Simulation summary

Task: estimate the DD-PBE0 on HSE06 geometries result for the Au_Si–B_Si pair in diamond cubic silicon (charge +1, spin 1/2, about C3v symmetry, nucleus: Si with 4 Si at 2.35 to 2.39 Å, 3.61 Å from the atom with the most spin, mean of 3 alike) (remark: sensitive to the k-mesh; the isotropic part lacks core polarization).
Answer: ²⁹Si isotropic hyperfine coupling constant -27.3 MHz and ²⁹Si dipolar hyperfine coupling T (A∥ = a_iso + 2T) -6.17 MHz

Q: What does transition-state theory on rev-vdW-DF2//r2SCAN+rVV10 give for H2 adsorbed on amorphous Ta2O5 at a coverage of 4.7 OH/nm² after conversion of one O-H* site to O-Ru(CO)3(tmm·H)* by Ru(tmm)(CO)3 with no gaseous byproduct (surface cell area 1.27 nm², p = 10 Pa) (remark: not checked against measurements; one patch of a glass that a learned potential made; the slab has a lower form)?
A: The log₁₀ of the equilibrium fractional surface coverage of the undissociated molecule at 250 °C, reactions excluded is -5.7.

Q: What does LDA give for polar orthorhombic (Pca21) ZrO2 with Ce on 18.8% of the cation sites (stress-free, one quasi-random Zr26Ce6O64 cell, single domain, axis 1 the long one and 3 along the polarization as counted from fluorite) (remark: not checked against measurements)?
A: The elastic constant C11 is 353 GPa, the elastic constant C22 is 402 GPa, the elastic constant C33 is 397 GPa, the elastic constant C23 is 155 GPa, the elastic constant C13 is 140 GPa and the elastic constant C12 is 157 GPa.

Q: What does ωB97M-V//ωB97X-D3(BJ) give for the gas-phase dissociative electron attachment e⁻ + Ti(CH2SiMe3)Cl3 → Ti(CH2SiMe3)Cl2 + Cl⁻ (remark: not checked against measurements)?
A: The thermochemical reaction threshold ΔE(0 K) is 0.47 eV.

Task: estimate the DD-RSH-CAM result for the point defect N_i in bixbyite indium oxide in Ia-3 (remark: a lower state may be missing; a further charge may be stable; this method missed its lab check).
Answer: highest thermodynamically stable charge state 3 e and minimum stable charge q_min 0.00 e

Task: estimate the r2SCAN+rVV10 result for MoOCl4 adsorbed on OH-terminated amorphous HfO2 (6.7 OH nm⁻²) (molecular adsorption, coverage 0.84 nm⁻²) (remark: not checked against measurements; one small patch, and a learned potential made the glass; at best metastable, as a reacted form is lower in r2SCAN+rVV10; a bond of the surface opens).
Answer: binding energy to the surface (negative if bound) -2.17 eV

Task: estimate the GGA-PBEsol result for the band of the scissor of NH2 bonded to Si (3 modes per cell) at the reacting site after the step N-H* + Hf(NEtMe)4 → N-Hf(NEtMe)3* + HNEtMe on β-Si3N4(0001) (NH2: 6.0 nm⁻², NH: 6.0 nm⁻²) (lateral cell size 1.5 nm²) (remark: not checked against measurements; the product may have lower forms).
Answer: IR band intensity per simulation cell (electric field along the surface normal) 37 km/mol

Task: estimate the transition-state theory with Eckart tunneling on r2SCAN-D4//ωB97X-D3(BJ) result for the homogeneous gas-phase silylation step ZrCl4 + SiH4 → Zr(SiH3)Cl3 + HCl (remark: not checked against measurements).
Answer: log10 of the high-pressure-limit rate constant (cm³ molecule⁻¹ s⁻¹) at 100 °C -38.5, log10 of the high-pressure-limit rate constant (cm³ molecule⁻¹ s⁻¹) at 200 °C -32.9, log10 of the high-pressure-limit rate constant (cm³ molecule⁻¹ s⁻¹) at 300 °C -29.2 and log10 of the high-pressure-limit rate constant (cm³ molecule⁻¹ s⁻¹) at 400 °C -26.5

Task: estimate the RPBE ΔSCF on r2SCAN+rVV10 geometries result for an O atom (bonded to 2 Si and Ti of the surface) of reacted O2 (split into 2 × O (on Si and Ti)) on bare (001) surface of C54-TiSi2 (coverage 0.64 × 10¹⁴ cm⁻²) (remark: its lab check passed, but had no case like this; the thin slab distorts; the surface is metastable, as it has a lower form; other products may be lower).
Answer: O 1s binding energy (referenced to the Fermi level, calibrated to one measured line) 531.34 eV

Q: What does transition-state theory on rev-vdW-DF2 on r2SCAN+rVV10 geometries give for one N2 molecule in amorphous SiO2 of ordinary density, built by bond switching (remark: the same calculation in r2SCAN+rVV10 missed its lab check on average over such films; the glass is a bond-switching model; uncertain by an order of magnitude or more; this model of silica is too open, and so too permeable; in some cells the top is approximate, as no saddle converged)?
A: The log10 of the permeation coefficient in mol/(m·s·Pa) (low-pressure limit, 25 °C, median of 5 cells) is -30.7, the log10 of the permeation coefficient in mol/(m·s·Pa) (low-pressure limit, 200 °C, median of 5 cells) is -25.0, the log10 of the permeation coefficient in mol/(m·s·Pa) (low-pressure limit, 400 °C, median of 5 cells) is -22.1 and the log10 of the permeation coefficient in mol/(m·s·Pa) (low-pressure limit, 900 °C, median of 5 cells) is -19.0.

Q: What does ωB97M-V//ωB97X-D3(BJ) give for the gas-phase dissociation AsCl2(OtBu) → AsCl2 + OtBu (remark: not checked against measurements)?
A: The bond strength (BDE, 0 K) is 3.11 eV.

Q: What does PBE0-D3(BJ)//ωB97X-D3(BJ) give for gaseous BCl2(NHtBu) (name: (tert-butylamino)dichloroborane) (remark: not checked against measurements; the ion is at best metastable; a dipole-bound anion wouldn't show in this basis)?
A: The adiabatic electron affinity (AEA) is -0.51 eV.